DFT results

W-substituted orthorhombic Pca2_1 Hf0.5Zr0.5O2 (W on 12.5% of cation sites) compensated by vacancies on 6.25% of cation sites, stress-free, one quasi-random Zr14Hf12W4O64 cell, uniform polarization reversal with oxygen crossing the cation planes, through Pbcm by LDA (remark: not checked against measurements; the polar phase is strongly distorted) -> polarisation switching barrier 154.1 meV per formula unit, energy offset of the reversed-polarization state from the starting state, without dopant migration -11.7 meV per formula unit, spontaneous polarisation along c, taken as half the switched charge 78.9 μC/cm²
polar orthorhombic (Pca21) ZrO2 with Sc on 3.12% of the cation sites and Ta on 3.12% of the cation sites, stress-free, one quasi-random Zr30ScTaO64 cell, uniform polarization reversal through the tetragonal structure by HSE06 on r2SCAN+rVV10 geometries (remark: not checked against measurements) -> polarisation switching barrier 41.7 meV per formula unit
w-Al0.75Sc0.25N:Lu with Lu at 4.17% of cation sites, stress-free, one quasi-random Al34Sc12Lu2N48 cell, lowest unconstrained path found for polarization reversal in 48 formula units by r²SCAN (remark: not checked against measurements) -> polarisation switching barrier 69.0 meV per formula unit
polar orthorhombic (Pca21) ZrO2 with Ga on 3.12% of the cation sites and Nb on 3.12% of the cation sites, stress-free, one quasi-random Zr30GaNbO64 cell, uniform polarization reversal with the polar and spacer layers swapping roles by r²SCAN (remark: not checked against measurements; another path to the same state is lower) -> polarisation switching barrier 57.5 meV per formula unit
Gd-doped polar orthorhombic Hf0.5Zr0.5O2 (Pca2₁) with Gd on 6.25% of cation sites and charge-compensating vacancies on 1.56% of O sites, (001) film at -3% biaxial strain, one quasi-random Hf15Zr15Gd2O63 cell, uniform polarization reversal with the polar and spacer layers swapping roles by r²SCAN (remark: not checked against measurements) -> polarisation switching barrier 55.7 meV per formula unit, energy offset of the reversed-polarization state from the starting state, without dopant migration 28.1 meV per formula unit, spontaneous polarisation along c, taken as half the switched charge 56.8 μC/cm²
polar orthorhombic (Pca21) Hf0.5Zr0.5O2 with Ti on 6.25% of the cation sites, (111) film at +2% biaxial strain, one quasi-random Hf15Zr15Ti2O64 cell, lowest unconstrained path found for polarization reversal in 32 formula units by LDA (remark: not checked against measurements) -> polarisation switching barrier 33.3 meV per formula unit
polar orthorhombic (Pca21) HfO2 with La on 6.25% of the cation sites and Mo on 3.12% of the cation sites, stress-free, one quasi-random Hf29La2MoO64 cell, uniform polarization reversal through the tetragonal structure by r²SCAN (remark: not checked against measurements) -> polarisation switching barrier 47.7 meV per formula unit, energy offset of the reversed-polarization state from the starting state, without dopant migration -11.6 meV per formula unit, spontaneous polarisation along c, taken as half the switched charge 48.7 μC/cm²
wurtzite AlN with Mg on 4.17% of the cation sites and Zr on 4.17% of the cation sites, stress-free, one quasi-random Al44Mg2Zr2N48 cell, uniform polarization reversal through the layered hexagonal structure by r²SCAN (remark: not checked against measurements) -> polarisation switching barrier 198.3 meV per formula unit, energy offset of the reversed-polarization state from the starting state, without dopant migration 2.2 meV per formula unit, spontaneous polarisation along c, taken as half the switched charge 129.9 μC/cm²
vacancy-compensated Sr-doped Pca2₁ ZrO2 (Sr on 6.25% of cation sites, vacancies on 3.12% of O sites) with the dopants filling adjacent cation planes normal to b in turn, stress-free, Zr30Sr2O62 cell, uniform polarization reversal with oxygen crossing the cation planes, through Pbcm by r²SCAN (remark: not checked against measurements) -> polarisation switching barrier 172.0 meV per formula unit, energy offset of the reversed-polarization state from the starting state, without dopant migration 0.0 meV per formula unit, spontaneous polarisation along c, taken as half the switched charge 64.6 μC/cm²
w-Al0.83Sc0.17N:Lu with Lu at 2.08% of cation sites, stress-free, one quasi-random Al39Sc8LuN48 cell, uniform polarization reversal through the layered hexagonal structure by HSE06 on r2SCAN+rVV10 geometries (remark: not checked against measurements) -> polarisation switching barrier 146.0 meV per formula unit
w-Al0.67Sc0.33N:Ga with Ga at 16.7% of cation sites, (0001) film at 0% biaxial strain, one quasi-random Al24Sc16Ga8N48 cell, uniform polarization reversal through the layered hexagonal structure by LDA (remark: not checked against measurements) -> polarisation switching barrier 226.5 meV per formula unit, energy offset of the reversed-polarization state from the starting state, without dopant migration 2.1 meV per formula unit
orthorhombic Pca2₁ ZrO2, (111) film at +2% biaxial strain, uniform polarization reversal with oxygen crossing the cation planes, through Pbcm by GGA-PBEsol (remark: not checked against measurements) -> polarisation switching barrier 153.0 meV per formula unit, spontaneous polarisation along c, taken as half the switched charge 70.2 μC/cm²